First-principles data

compound	symmetry	case	functional	remark	result	expt.
monoclinic Br2 Ca1 H4 O2	C2/m, monoclinic	-	LDA	-	ε∞ (isotropic average) 2.564; polarization-averaged long-wavelength refractive index 1.601	-
Ti3GeO8	P-4m2	-	GGA-PBEsol	-	ε∞ (isotropic average) 2.929; polarization-averaged long-wavelength refractive index 1.712; optical birefringence (extraordinary minus ordinary) -0.009	-
hexagonal B1 C1 Na1	P6₃/mmc, hexagonal	-	GGA-PBEsol	doubtful	ε∞ (isotropic average) 8.777; polarization-averaged long-wavelength refractive index 2.963	-
orthorhombic Ag1 C2 N3	Cmcm, orthorhombic	-	SOGGA	-	ε∞ (isotropic average) 3.623; polarization-averaged long-wavelength refractive index 1.903	-
alpha-AlF₃	-	-	GGA-PBEsol	-	ε∞ (isotropic average) 1.980; polarization-averaged long-wavelength refractive index 1.407; optical birefringence (extraordinary minus ordinary) 0.001	refractive index 1.38 (at 589 nm)
orthorhombic ordered Mg₀.₂Cd₀.₈Te	Imm2, orthorhombic	-	r²SCAN	-	ε∞ (isotropic average) 6.861; polarization-averaged long-wavelength refractive index 2.619	-
monoclinic Ga1 S6 Sb2 Sc1	Pm, monoclinic	-	GGA-PBEsol	doubtful	ε∞ (isotropic average) 10.15; polarization-averaged long-wavelength refractive index 3.187	-
orthorhombic Ca1 Cd1 Se5 Zn3	Imm2, orthorhombic	-	GGA-PBEsol	doubtful	ε∞ (isotropic average) 6.778; polarization-averaged long-wavelength refractive index 2.603	-
Ag2CaCl4	C2/m	-	AM05	-	ε∞ (isotropic average) 3.494; polarization-averaged long-wavelength refractive index 1.869	-
rhombohedral Ba3 Lu4 O9	R32, rhombohedral	-	r²SCAN	-	ε∞ (isotropic average) 4.023; polarization-averaged long-wavelength refractive index 2.006; optical birefringence (extraordinary minus ordinary) 0.043	-
tetragonal Al2 Ca1 Te4	P4/nbm, tetragonal	(001) plane strained biaxially by -0.5%	GGA-PBEsol	doubtful	ε∞ (isotropic average) 8.864; polarization-averaged long-wavelength refractive index 2.977	-
SrCu2SiSSe3	P1	-	GGA-PBEsol	doubtful	ε∞ (isotropic average) 7.873; polarization-averaged long-wavelength refractive index 2.806	-
beta-NaFeO2-type MgSiN₂	-	(001) plane strained biaxially by +1.6%	AM05	-	ε∞ (isotropic average) 4.375; polarization-averaged long-wavelength refractive index 2.092	-
rhombohedral O6 S1 Te1	R3̄, rhombohedral	using the TeSeO₆ cell parameters	r²SCAN	doubtful	ε∞ (isotropic average) 6.044; polarization-averaged long-wavelength refractive index 2.458	-
triclinic ordered Cs₀.₅Rb₀.₅SbS₀.₅Te₁.₅	P1, triclinic	-	r2SCAN+D3(BJ)-ATM	-	ε∞ (isotropic average) 6.111; polarization-averaged long-wavelength refractive index 2.472	-
MgTiO3	Pm-3m	-	GGA-PBEsol	-	ε∞ (isotropic average) 6.413; polarization-averaged long-wavelength refractive index 2.532; optical birefringence (extraordinary minus ordinary) 0.000	MgTiO3 (geikielite (hexagonal), R-3): refractive index 2.19 (mean index)
trigonal Li1 Rh1 Se2	P3̄m1, trigonal	-	GGA-PBEsol	doubtful	ε∞ (isotropic average) 21.97; average lattice thermal conductivity at room temperature 8.746 W/m·K; κph(300 K) perpendicular to the c axis 12.25 W/m·K; lattice contribution to the c-axis thermal conductivity at room temperature 1.729 W/m·K; average lattice thermal conductivity of the isotopically pure crystal at room temperature 9.045 W/m·K; polarization-averaged long-wavelength refractive index 4.687	-
trigonal Lu1 Na1 Po1 Te1	P3m1, trigonal	3/3 superlattice	r²SCAN	-	ε∞ (isotropic average) 7.143; polarization-averaged long-wavelength refractive index 2.673	-
Cs3RbTe4	Pm	-	GGA-PBEsol	doubtful	ε∞ (isotropic average) 6.173; polarization-averaged long-wavelength refractive index 2.485	-
Li3Ba2SrP3	R32	-	r²SCAN	doubtful	ε∞ (isotropic average) 7.544; polarization-averaged long-wavelength refractive index 2.747	-
trigonal Ir1 Li1 Se2	P3̄m1, trigonal	-	GAM	doubtful	ε∞ (isotropic average) 13.70; polarization-averaged long-wavelength refractive index 3.701	-
CsGaBr3	P-1	-	GGA-PBEsol	-	ε∞ (isotropic average) 3.130; polarization-averaged long-wavelength refractive index 1.769	-
monoclinic Ag1 Rb1 S2 Zn1	C2/c, monoclinic	using the RbNaZnS₂ cell parameters	GGA-PBEsol	doubtful	ε∞ (isotropic average) 6.054; polarization-averaged long-wavelength refractive index 2.460	-
rhombohedral Cl1 F6 K1	R3̄, rhombohedral	-	GGA-PBEsol	-	ε∞ (isotropic average) 2.445; polarization-averaged long-wavelength refractive index 1.564; optical birefringence (extraordinary minus ordinary) 0.040	-